PBEsol predicts that tetragonal CdFe<sub>4</sub>P<sub>4</sub>S in I4/mmm has a density of states N(E) averaged over approximately E<sub>F</sub> ± 0.2 eV of 0.705 states/eV per atom, a near-E<sub>F</sub> spin polarization of -15.93 % and a maximum local spin moment of 0.885 Bohr magnetons.

PBEsol gives monoclinic CaHg<sub>2</sub>ZrS<sub>4</sub> in Pc a mean Hg-site bond distance (CN = 5) of 2.826 Å.

SevenNet-0 (machine-learned potential) predicts that hexagonal Li<sub>2</sub>GaBC<sub>2</sub> in P-6m2 has an enthalpy of formation of 0.30 eV/atom.

r²SCAN predicts that orthorhombic Ba<sub>2</sub>TiPbO<sub>6</sub> in Amm2 (under biaxial strain of -1.5% in the (001) plane) has a volume per atom of 14.3 Å^3/atom.

PBE+D3(BJ) gives trigonal Nb<sub>4</sub>SSe<sub>7</sub> in P3m1 (remark: doubtful) a density of states N(E) averaged over approximately E<sub>F</sub> ± 0.4 eV of 0.697 states/eV per atom.

LDA predicts that cubic Hf<sub>3</sub>TiN<sub>4</sub> in Pm-3m has a density of states N(E) averaged over approximately E<sub>F</sub> ± 0.2 eV of 0.374 states/eV per atom.

SevenNet-0 (machine-learned potential) gives Cs6O2BrI in P4/mmm a frequency of the lowest Γ-point optical mode (negative values denote imaginary frequencies) of 15.73 cm^-1.

HSE06@PBE predicts that c-ZrO<sub>2</sub> has a calculated electronic band gap of 5.42 eV. Experiment gives it a band gap of 5.8 eV (cubic fluorite, indirect).

PBEsol gives trigonal Cd<sub>2</sub>Zn<sub>6</sub>S<sub>7</sub>Se in P3m1 (biaxially strained by +1.6% in the (0001) plane, cell otherwise fixed) an E<sub>strain</sub> of 4.289 meV atom⁻¹.

PBE predicts that rhombohedral GaAlAsSb in R3m (under biaxial strain of +1.6% in the (0001) plane) has a volume per atom of 27.7 Å^3/atom.

PET-OMat-S+D3(BJ) (machine-learned potential) gives orthorhombic TiGeO<sub>4</sub> in Cmmm a volume per atom of 10.1 Å^3/atom.

PBE+SOC predicts that tetragonal SnSeN<sub>2</sub>S in I-4m2 has a calculated electronic band gap of 0.00 eV.

PBE+D3(BJ) predicts that tetragonal SnMgS<sub>2</sub> in I4mm has an electron effective mass of 0.63 m0.

LDA gives hexagonal TaWMo<sub>2</sub>S<sub>8</sub> in P-6m2 a calculated electronic band gap of 0.00 eV.

PBEsol gives tetragonal CdSn<sub>3</sub>O<sub>4</sub> in P4mm a calculated minimum direct band gap of 1.216 eV.

PBE+D3(BJ) predicts that orthorhombic TiSiS<sub>2</sub> in Pmm2 (+0.5% uniaxial strain parallel to [100]) has an electronic DOS g(E<sub>F</sub>) of 0.185 states/eV per atom, a mean magnitude of the group velocity on the Fermi surface of 4.354 10⁵ m/s, an E<sub>strain</sub> of 0.163 meV atom⁻¹ and a uniaxial tensile stress (negative in compression) of 0.638 GPa.